First-principles data

| formula | symmetry | case | method | remark | result |
|---|---|---|---|---|---|
| rutile SnO2 | P4_2/mnm, tetragonal | Re substitutional on Sn, in its lowest form at each charge | HSE06 | the supercell may bias an open shell's anisotropy; not checked against measurements | transition level above the valence band top at a hydrostatic volume change of -1.5% (+2/+1) 1.797 eV; transition level above the valence band top at a hydrostatic volume change of +1.5% (+2/+1) 1.779 eV; transition level above the valence band top at -2% biaxial strain in the (001) plane (+2/+1) 1.850 eV; transition level above the valence band top at +2% biaxial strain in the (001) plane (+2/+1) 1.760 eV; transition level above the valence band top at -1% strain under uniaxial stress along [100] (+2/+1) 1.793 eV; transition level above the valence band top at +1% strain under uniaxial stress along [100] (+2/+1) 1.783 eV |
| InP (F-43m) with Ca on 1.56% of the In sites (3.1×10²⁰ cm⁻³) | - | periodic array of neutral dopants, at the undoped r2SCAN+rVV10 lattice, no spin-orbit coupling | TASK on r2SCAN geometries | not checked against measurements | band velocity relative to the undoped band's (corrected for the array's band folding, at the Fermi surface) 0.85; spectral weight kept by the unfolded band (at the Fermi surface) 89 %; share of the band on Ca (at the Fermi surface) 1.5 %; share of the band on the replaced atom before doping (at the Fermi surface) 0.4 % |
| bare 4H-SiC(11-20) | - | Br atom (bonded to Si of the surface) of reacted HBr (split into Br (on Si) and H (on C)), coverage 0.93 per nm² | r2SCAN ΔSCF on r2SCAN+rVV10 geometries | not checked against measurements; other products may be lower | core-level Br 3d5/2 binding-energy shift (relative to Br bonded to H in gaseous HBr) -3.20 eV; initial-state part of the Br 3d5/2 shift (relative to Br bonded to H in gaseous HBr) -0.59 eV; final-state (screening) part of the Br 3d5/2 shift (relative to Br bonded to H in gaseous HBr) -2.61 eV |
| amorphous indium zinc oxide with an atomic In:Zn ratio of 5:1 | - | In atom (bonded to 6 O; 2.43 Å from the defect) at an O vacancy holding two H (charge +2; as one H on metal and a hydroxyl; the missing O was bonded to 3 In; nearest metals In at 2.0 Å, In at 2.3 Å, In at 2.7 Å, Zn at 2.8 Å and In at 3.5 Å) | HSE06 on r2SCAN geometries | such values missed their lab check, which had only other elements; a learned potential made the glass | quadrupole coupling C_Q of ¹¹⁵In 144 MHz |